Computed values

CaLi2PH (space group Cmcm, #63), at the lattice parameters of Li2SrPH; r²SCAN; mean electron mass: 1.08 m_e
Bi3ScSb2Te9 (space group P3m1, #156); r2SCAN+D3(BJ); mean electron mass: 0.27 m_e